Computed values

LC-ωPBE-D3(BJ)/SMD//B3LYP-D4 with no outer waters gives the complexation reaction [Co(C$_{2}$H$_{3}$O$_{2}$)$_{2}$(H$_{2}$O)$_{4}$] + C$_{2}$H$_{3}$O$_{2}$⁻ → [Co(C$_{2}$H$_{3}$O$_{2}$)$_{3}$(H$_{2}$O)$_{3}$]⁻ + H$_{2}$O in water (ligand, in any protonation state: acetate) (remark: the same calculation in ωB97M-V/SMD missed its lab check; the method's mean absolute error on like measurements is 10.4 log units) a log stability constant (log₁₀ K) at 25 °C of 4.2.
PW6B95-D3(BJ)//ωB97X-D3(BJ) gives the reactant complex of the gas-phase protolysis WH2Cp2 + CH3CH2OH → WH2(CH3CH2O)Cp + CpH (singlet) (remark: not checked against measurements) a ΔH(298 K) relative to separated reactants of -29.3 kJ/mol.
HSE06 on r²SCAN geometries predicts that a Ga atom (bonded to 4 O; 3.75 Å from the defect) at an O vacancy (charge +2; the missing O was bonded to 2 Ga and 1 Zn; nearest metals Zn at 2.2 Å, Ga at 2.7 Å, Ga at 3.3 Å, Ga at 3.5 Å and Zn at 3.5 Å) in amorphous Ga-Zn oxide (Ga:Zn = 2:1) (remark: such values missed their lab check; a learned potential made the glass) has a nuclear quadrupole coupling constant C_Q of ⁷¹Ga of -14.4 MHz.
HSE06+D3(BJ) gives an O vacancy with added H near the interface of amorphous SiO2 on monolayer MoS2 (1.8 Å into the amorphous SiO2 from interface 1) (remark: one site in one model; one charge is only metastable; includes a wider rearrangement of the stack; this method missed its lab check) a thermodynamic charge transition level ε(0/-1) relative to the valence band maximum of monolayer MoS$_{2}$ of 2.53 eV.
r²SCAN ΔSCF on r²SCAN+rVV10 geometries gives an N atom (bonded to O and Si of the surface; accepting an H bond from O) of adsorbed atomic N on amorphous SiO$_{2}$ bearing 4.1 OH groups per square nanometer (coverage 0.69 per nm²) (remark: its lab check passed, but had no case like this; one small patch, and a learned potential made the glass; the surface is metastable, as it has a lower form; a bond of the surface opens; less sure, as electrons probably drifted into a level that the hole pulls down; about the mean of a spin-split line) a BE(N 1s) relative to E$_{vac}$ of the surface prior to adsorption (single-line experimental calibration) of 405.67 eV.
HSE06 ΔSCF on r²SCAN+rVV10 geometries gives an O atom (in C12H10Co2O6; bonded to C, and to Al of the surface; O-C 1.28 Å, O-surface Al 1.88 Å; one of 3 alike) of reacted dicobalt hexacarbonyl tert-butylacetylene (rearranged) on pristine AlN (10-10) facet (coverage 0.59 per nm²) (remark: not checked against measurements; other products may be lower) a core-level O 1s binding-energy shift (relative to O bonded to C in gaseous CCTBA) of -2.50 eV.
HSE06 hybrid DFT predicts that an In dangling bond (backed by two P and one O) near the interface of Al2O3 on In-terminated InP(001) (0.4 Å into the InP from interface 2, the lower cation-terminated (001) face of InP against Al2O3, total charge +1, reaction: In-H + H in a bond of the channel → bare In + H2) (remark: one path at one site in one model; the atom ends bonded to another, not bare; the bonds that change differ from those named; not checked against measurements) has a reverse barrier of 1.49 eV.
LAK on r²SCAN geometries gives a Ga atom (bonded to 4 O at 1.83 to 1.86 Å) (the highest in coupling of 3 such) in amorphous Ga-Zn oxide (Ga:Zn = 1:2) (defect-free, quenched sample 4) (remark: such values missed their lab check; a learned potential made the glass) a nuclear quadrupole coupling constant C_Q of ⁷¹Ga of 18.1 MHz.
ωB97M-V//ωB97X-D3(BJ) predicts that the addition MoOCl$_{3}$(g) + SiH$_{2}$Cl$_{2}$(g) → Mo(SiH$_{2}$ClO)Cl$_{4}$(g) has an Eckart tunnelling correction κ for the highest-energy TS at 100 °C of 1, an Eckart tunnelling correction κ for the highest-energy TS at 200 °C of 1, an Eckart tunnelling correction κ for the highest-energy TS at 300 °C of 1 and an Eckart tunnelling correction κ for the highest-energy TS at 400 °C of 1.
rev-vdW-DF2 on r²SCAN+rVV10 geometries predicts that one V atom on suspended single-layer 1H-WSe$_{2}$ with two adjacent Se2 double vacancies, each an empty column (remark: the same calculation in r2SCAN+rVV10 missed its lab check) has an E$_{sheet}$ + E$_{free}$ atom − E$_{sheet}$+atom at the most stable site of 4.71 eV, a transition-state energy relative to the isolated atom, for passage through the sheet of -3.69 eV, a lowest-energy-site energy with respect to an adatom on the pristine monolayer of -2.95 eV and an E$_{TS}$ for penetration vs. adatom on the pristine sheet of -1.93 eV.
r²SCAN ΔSCF predicts that a Ga atom (neighbours O at 1.86, 1.88 and 1.94 Å; H at 1.54 Å; nearest metal Ga at 3.12 Å; 1.54 Å from the defect) at interstitial H (charge -1; as H on metal; nearest metals Ga at 1.5 Å, Ga at 2.5 Å, Ga at 3.0 Å, Ga at 3.1 Å and Ga at 3.3 Å) in amorphous In-Ga oxide (In:Ga = 1:2) (remark: not checked against measurements; a learned potential made the glass; usually not the lowest form at this charge; without the cell's charged background, about 0.2 eV higher per unit of positive charge) has a Ga 2p binding energy relative to the average for gallium in the defect-free film of -0.33 eV.
r2SCAN meta-GGA predicts that a Zn atom (neighbours O at 1.96, 1.96, 2.02 and 2.04 Å; nearest metal Zn at 3.10 Å; 2.66 Å from the defect) at interstitial H (charge +1; as a hydroxyl; nearest metals Zn at 2.4 Å, Zn at 2.4 Å, Zn at 2.5 Å, Zn at 2.6 Å and Zn at 2.7 Å) in amorphous In-Zn oxide (In:Zn = 1:5) (remark: such values missed their lab check; a learned potential made the glass; includes a lasting rearrangement of the glass) has a ⁶⁷Zn quadrupole coupling C_Q (eQV_zz/h) of -14.5 MHz and a quadrupolar asymmetry of 0.77.
ωB97M-V//PBE0-D3(BJ) predicts that the gas-phase reaction Rh(acnac)3 + H2 → RhH(acnac)2 + Hacnac (acnac: 4-methylamino-3-penten-2-onato) (remark: not checked against measurements) has a ΔG$_{r}$ at 500 K and 1 bar of 10 kJ/mol and a ΔG$_{r}$ at 700 K and 1 bar of -10 kJ/mol.
DD-PBE0 on HSE06 geometries gives Si on Hf's site next to interstitial Cu in monoclinic HfO2 (P21/c) (charge +2, spin 1/2, about C1 symmetry, nucleus: Hf with 7 O at 2.08 to 2.21 Å and 1 Cu at 2.74 Å, 2.74 Å from the atom with the most spin) (remark: hardly checked against measurements for such a metal; the isotropic part lacks core polarization) an A$_{iso}$(¹⁷⁷Hf) of -3.64 MHz and a ¹⁷⁷Hf anisotropic hyperfine parameter b (A∥ = a + 2b) of -0.17 MHz.
LAK on r²SCAN geometries gives an In atom (neighbours O at 2.09, 2.19, 2.20 and 2.34 Å; H at 2.02 Å; nearest metal Ga at 3.07 Å; 2.02 Å from the defect) with the most spin in its sphere at an O vacancy with one H 4.1 Å away (charge 0; as H on metal; the missing O was bonded to 1 In, 1 Ga and 1 Zn; the metals nearest to the vacant site are In at 2.2 Å, Zn at 2.3 Å, In at 2.5 Å, Zn at 2.5 Å and Zn at 3.2 Å) in amorphous InGaZnO4 (cooled at 3 K/ps) (remark: a learned potential made the glass; the structure isn't a minimum in HSE06; it may ionize in a larger cell; this form is never the stable one in HSE06) an integrated s spin density within the atom's PAW sphere of 0.076 electrons, a p spin population ρ$_{p}$ inside the atom's PAW sphere of 0.052 electrons and a n$_{d}$↑ − n$_{d}$↓ in the atom's PAW sphere of 0.004 electrons.
PBEsol on r²SCAN geometries gives Pt on Mo's site in amorphous MoN (mean over sites) (remark: not checked against measurements; a learned potential made the glass) an E$_{sub}$ (vs. bulk Pt and bulk Mo) of 2.50 eV.
rev-vdW-DF2 predicts that the reaction CH3OH* → CH3O* + H* on Mo(321) precovered with 2.7 CH2CHCH2 per nm² (1.11 nm² cell) (remark: this method missed its lab check on clean surfaces' barriers; the layer rearranges into a higher form than its reference, and a lower one may exist) has a reverse reaction barrier with respect to separately adsorbed products of 1.93 eV.
PBEsol ΔSCF on r²SCAN+rVV10 geometries gives a Zn atom (bonded to 3 Cu of the surface) of the adsorbed product of the step ZnEt* → Zn* + Et* (earlier: ZnEt2 dissociates at its bond to Et) on bare Cu(111) (coverage 1.14 per nm²) (remark: its lab check passed, but had no case like this; its calibration, in a metal, may not carry over; the product may have lower forms) a binding energy of the Zn 2p3/2 photoemission line (zero at the Fermi level, calibrated using one measured line) of 1021.49 eV.
r²SCAN + T-matrix and Boltzmann transport predicts that Nb on Ge's site in diamond-cubic Ge (Fd-3m) (charge +1, Nb relaxed off the site, like an interstitial beside a vacancy, no free-carrier scattering, 1e20 defects/cm³) (remark: this method missed its lab check on dopants that give free carriers; rough, as its electronic state depends on the k-points) has a lattice thermal conductivity κ$_{L}$ at 200 K of 40.3 W m⁻¹ K⁻¹, a lattice thermal conductivity κ$_{L}$ at 400 K of 23.4 W m⁻¹ K⁻¹ and a lattice thermal conductivity κ$_{L}$ at 600 K of 17.0 W m⁻¹ K⁻¹.
r²SCAN+rVV10 predicts that the etch step (*N)2SiF2 + H2O(g) → (*N)SiF2(OH) + *NH (H2O breaking the Si-N back bond; once the site has reacted with 1 HF; the site also has a dative bond to *NH2) on β-Si3N4(0001) with 6.0 F and 6.0 NH per nm² (1.50 nm² cell) has a change in outward dipole moment per cell from the initial surface to the transition state of 0.01 e Å.
r²SCAN+rVV10 predicts that polar o-ZrO$_{2}$ co-doped with cation-site Y (6.25%) and anion-site Cl (3.12%) (stress-free, one quasi-random Zr30Y2O62Cl2 cell) has a volume per cation of 34.79 Å3 and an avg. polar displacement of anions vs. ideal fluorite lattice sites of 0.303 Å.
harmonic transition-state theory on rev-vdW-DF2 gives Si$_{2}$Cl$_{6}$* → 2 SiCl$_{3}$* over Si-terminated NbSi$_{2}$(10-12) bearing 3.3 N(CH$_{3}$)$_{2}$ per nm² (1.53 nm² cell) (remark: this method missed its lab check on clean surfaces' barriers; an adsorbed state may be short-lived; the surface itself rearranges; the layer rearranges into a higher form than its reference, and a lower one may exist; the search may have missed a lower arrangement of the layer; a lower path, on which other bonds change too, may exist; only an estimate, as no saddle converged; may be too fast, as any rise to the separated fragments isn't counted) a lg(k$_{fwd}$/s⁻¹) at 200 °C of -9.1, a lg(k$_{fwd}$/s⁻¹) at 300 °C of -5.6 and a lg(k$_{fwd}$/s⁻¹) at 400 °C of -3.2.
PBEsol on HSE06 geometries gives a pair made of a fluorine atom occupying an oxygen lattice site and a strontium atom occupying a lanthanum lattice site (F$_{\mathrm{O}}$–Sr$_{\mathrm{La}}$) in hexagonal lanthanum(III) oxide (P-3m1, trigonal) (charge +1, spin 1/2, on the O site with 6 La at a mean 2.73 Å, about C1 symmetry, nucleus: La with 7 O at 2.29 to 2.82 Å, 2.82 Å from the atom with the most spin) (remark: a lower, rearranged state exists; the isotropic part lacks core polarization) a ¹³⁹La Fermi contact hyperfine coupling of -18.8 MHz and an axial component T of the ¹³⁹La A-tensor (A∥ = a$_{iso}$ + 2T) of 7.13 MHz.
rev-vdW-DF2 gives the reaction Al(CH3)2Cl* → Al(CH3)2* + Cl* on Al-terminated NiAl(100) (remark: this method missed its lab check; it probably has a faster way to split) a transition-state energy relative to the adsorbed reactant of 0.16 eV and an E$_{TS}$ relative to the gas-phase reactant of -1.81 eV.
RPBE at r²SCAN's lattice predicts that a pair made of a nitrogen atom occupying an oxygen lattice site and an aluminum vacancy (N$_{\mathrm{O}}$–V$_{\mathrm{Al}}$) in rhombohedral lanthanum aluminum oxide (R-3c, rhombohedral) (charge +2, C1 symmetry, local vibrational mode: the 2nd highest of 3 found about its light atoms, an asymmetric O-N-O stretch) (remark: its lab check passed, but had no case like this) has a harmonic vibrational frequency of 1144 cm^-1.
r2SCAN meta-GGA predicts that amorphous HfO$_{2}$ with one added Sn atom (charge 0, mean over cells' lowest sites) (remark: this method missed its lab check; a learned potential made the glass) has a first-neighbour distance of the Sn atom of 2.16 Å.
RPBE//rev-vdW-DF2 predicts that the reaction CH2N* → HCN* + H* on Al-terminated Ni2Al3(10-11) (remark: not checked against measurements) has a reaction energy E$_{rxn}$, non-interacting separate adsorbates of 0.24 eV.
r2SCAN meta-GGA predicts that a Ga atom (bonded to 5 O; 3.22 Å from the defect) at an O vacancy (charge +2; the missing O was bonded to 2 In and 1 Ga; nearest metals In at 2.1 Å, In at 2.7 Å, Ga at 3.0 Å, Ga at 3.0 Å and Ga at 3.2 Å) in amorphous In-Ga mixed oxide with a molar In-to-Ga ratio of 1:1 (remark: such values missed their lab check; a learned potential made the glass; includes a lasting rearrangement of the glass) has a nuclear quadrupole coupling constant C_Q of ⁷¹Ga of -12.9 MHz and a quadrupolar asymmetry of 0.65.
TASK on r²SCAN geometries predicts that C-doped BAs (F-43m, 5.7×10²⁰ cm⁻³, 1.56% of As sites substituted) (periodic array of neutral dopants, at the undoped r2SCAN lattice, no spin-orbit coupling) (remark: the same calculation in HSE06 missed its lab check) has a calculated E$_{g}$(doped) − E$_{g}$(undoped), taken between host-like band edges of -0.005 eV.
optB88-vdW//rev-vdW-DF2 predicts that the step Al(CH$_{3}$)$_{3}$* + ZrI$_{4}$* → Al(CH$_{3}$)$_{3}$I* + ZrI$_{3}$* on ZrAl$_{3}$(110) (D0_23 structure, Al-terminated) (remark: this method puts whole depositions too far uphill; an adsorbate has partly split) has a reaction energy E$_{rxn}$, non-interacting separate adsorbates of 0.62 eV.
CCSD(T)//ωB97X-D3(BJ) gives MoCl$_{4}$ + GeH$_{4}$ → MoHCl$_{3}$ + GeH$_{3}$Cl (gas-phase ligand exchange) (remark: not checked against measurements; its basis overbinds saddles with such heavy atoms, so the barrier is probably too low) an enthalpy barrier at 298 K with respect to the free reactants on the triplet potential energy surface of 103.8 kJ/mol.
LAK on r²SCAN geometries gives an O atom (bonded to 3 Ga; 3.14 Å from the defect) at an O vacancy with one H 4.1 Å away (charge +1; as H on metal; the missing O was bonded to 3 Ga; the metals nearest to the vacant site are Ga at 2.2 Å, Ga at 2.6 Å, Ga at 2.9 Å, Ga at 3.1 Å and Ga at 3.1 Å) in amorphous In-Ga oxide (In:Ga = 1:5) (remark: such values missed their lab check; a learned potential made the glass) a ¹⁷O NMR quadrupolar coupling parameter C_Q of 4.69 MHz.